Calculated properties

Compound  Symmetry  Case  Functional  Remark  Result  experiment
Al2B2N3P  P3m1  -  PBE+D3(BJ)  -  electronic density of states near the Fermi level (within about 0.4 eV) 0.130 states/eV per atom  -
monoclinic Si₈C₇Ge  Pm, no. 6  (100)-plane biaxial strain: +2%  DFT-PBE  -  electronic density of states near the Fermi level (within about 0.4 eV) 0.073 states/eV per atom; strain energy per atom 10.77 meV/atom; avg. in-plane stress (+ = tension) 7.365 GPa  -
orthorhombic MoPt₂Si₃  Pmc2₁, no. 26  -  LAK  -  electronic density of states near the Fermi level (within about 0.4 eV) 0.199 states/eV per atom  -
tetragonal Be₁₂Co  I4/mmm, no. 139  (001)-plane biaxial strain: -1%  DFT-PBEsol  -  electronic density of states near the Fermi level (within about 0.4 eV) 0.165 states/eV per atom; strain energy per atom 1.912 meV/atom; avg. in-plane stress (+ = tension) -3.802 GPa  -
monoclinic ordered Zr₀.₅Ti₀.₅SnTe₄  P2/m, no. 10  (100)-plane biaxial strain: -0.8%  DFT (LDA)  -  electronic density of states near the Fermi level (within about 0.4 eV) 0.577 states/eV per atom; strain energy per atom 0.752 meV/atom; avg. in-plane stress (+ = tension) -0.508 GPa  -
CuZnO2  P3m1  +1.12% shear strain between [1-100] and [0001]  DFT (r2SCAN)  -  electronic density of states near the Fermi level (within about 0.4 eV) 0.684 states/eV per atom; strain energy per atom 0.098 meV/atom; tangential stress 0.247 GPa  -
monoclinic Be₂NiZnAl₂  Pm, no. 6  -  DFT-PBEsol  -  electronic density of states near the Fermi level (within about 0.4 eV) 0.326 states/eV per atom  -
trigonal GeSSe  P3m1, no. 156  -  PBE+D3(BJ)  -  electronic density of states near the Fermi level (within about 0.4 eV) 0.216 states/eV per atom  -
orthorhombic NbW₂MoS₈  Pmm2, no. 25  (010)-plane biaxial strain: -1%  PBE+D3(BJ)  -  electronic density of states near the Fermi level (within about 0.4 eV) 0.232 states/eV per atom; strain energy per atom 3.150 meV/atom; avg. in-plane stress (+ = tension) -2.861 GPa  -
HfNb2C3  C2/m  -  DFT (r2SCAN)  -  electronic density of states near the Fermi level (within about 0.4 eV) 0.303 states/eV per atom  -
tetragonal Ba₂FeMoO₆  I4/mmm, no. 139  -  DFT-PBEsol  -  electronic density of states near the Fermi level (within about 0.4 eV) 0.204 states/eV per atom; spin polarization P close to the Fermi level -93.92 %; maximum local spin moment 3.693 Bohr magnetons  ordered moment 0.38 μB (tetragonal double perovskite, for Fe, 290 K, at room temperature, far below saturation value, neutron diffraction Rietveld)
orthorhombic CoNi₃Si₈  Cmmm, no. 65  -  RPBE  -  electronic density of states near the Fermi level (within about 0.4 eV) 0.225 states/eV per atom  -
Mo3SnS8  Pmm2  +2.4% biaxial strain in the (010) plane  PBE+D3(BJ)  doubtful: the average over energy may be far from the value at the Fermi level itself, and can even change the other way  electronic density of states near the Fermi level (within about 0.4 eV) 0.224 states/eV per atom  -
trigonal Ga₃Al₃N₅P  P3m1, no. 156  -  DFT-PBE  -  electronic density of states near the Fermi level (within about 0.4 eV) 0.055 states/eV per atom  -
orthorhombic Mo₃ReS₈  Imm2, no. 44  (010)-plane biaxial strain: +1%  PBE+D3(BJ)  -  electronic density of states near the Fermi level (within about 0.4 eV) 0.252 states/eV per atom; strain energy per atom 2.152 meV/atom; avg. in-plane stress (+ = tension) 2.160 GPa  -
monoclinic HfWO₄  Pc, no. 7  -  WC  -  electronic density of states near the Fermi level (within about 0.4 eV) 0.338 states/eV per atom  -
CaCo2O4  Cmcm  -0.75% biaxial strain in the (001) plane  DFT (LDA)  -  electronic density of states near the Fermi level (within about 0.4 eV) 0.590 states/eV per atom; strain energy per atom 0.993 meV/atom; avg. in-plane stress (+ = tension) -2.754 GPa  -
tetragonal PdFe₂CoNi₈  P4/mmm, no. 123  -  revPBE  -  electronic density of states near the Fermi level (within about 0.4 eV) 1.004 states/eV per atom; spin polarization P close to the Fermi level -64.89 %; maximum local spin moment 2.861 Bohr magnetons  -
SnGe2WO8  Cmm2  -  DFT (LDA)  -  electronic density of states near the Fermi level (within about 0.4 eV) 0.238 states/eV per atom  -
hexagonal Ta₆AlSiC₄  P6̄m2, no. 187  -  DFT-PBE  -  electronic density of states near the Fermi level (within about 0.4 eV) 0.334 states/eV per atom  -
rhombohedral NbSi₆C₇  R3m, no. 160  -  DFT (r2SCAN)  -  electronic density of states near the Fermi level (within about 0.4 eV) 0.135 states/eV per atom  -
W3MoSi8  Cmmm  -  DFT-PBEsol  doubtful: the average over energy may be far from the value at the Fermi level itself, and can even change the other way  electronic density of states near the Fermi level (within about 0.4 eV) 0.120 states/eV per atom  -
monoclinic Ga₄Al₂Sb₂PN₃  Pm, no. 6  +2.4% uniaxial strain parallel to [001]  DFT (r2SCAN)  -  electronic density of states near the Fermi level (within about 0.4 eV) 0.202 states/eV per atom  -
Sb  Im-3m  -  PBEsol+D3(BJ)  -  electronic density of states near the Fermi level (within about 0.4 eV) 0.603 states/eV per atom  -
monoclinic ordered CoGe₀.₅Si₀.₅  P2₁, no. 4  -1.5% uniaxial strain parallel to [001]  rSCAN  -  electronic density of states near the Fermi level (within about 0.4 eV) 0.408 states/eV per atom  -
Ba2YTi3O8  P4/mmm  -  DFT-PBEsol  -  electronic density of states near the Fermi level (within about 0.4 eV) 0.316 states/eV per atom  -
Nb2W2Se7Te  Cm  -1.5% biaxial strain in the (100) plane  DFT (LDA)  doubtful  electronic density of states near the Fermi level (within about 0.4 eV) 0.491 states/eV per atom  -
Co6Ag  P-3m1  -  DFT (LDA)  -  electronic density of states near the Fermi level (within about 0.4 eV) 1.006 states/eV per atom; spin polarization P close to the Fermi level -38.35 %; maximum local spin moment 1.621 Bohr magnetons  -
Ge8Si7C  Cm  -2.4% uniaxial strain along [001], other dimensions held  DFT-PBE  -  electronic density of states near the Fermi level (within about 0.4 eV) 0.077 states/eV per atom  -
trigonal Al₄HfC₄  P3̄m1, no. 164  cell parameters taken from Al₄TiC₄  rev-vdW-DF2  -  electronic density of states near the Fermi level (within about 0.4 eV) 0.109 states/eV per atom  -
monoclinic Nb₃WO₈  P2/m, no. 10  (001)-plane biaxial strain: -1%  PW91  -  electronic density of states near the Fermi level (within about 0.4 eV) 0.425 states/eV per atom  -
cubic Ti₄Co₇Ge₆  Im3̄m, no. 229  -  DFT-PBE  doubtful  electronic density of states near the Fermi level (within about 0.4 eV) 0.591 states/eV per atom  -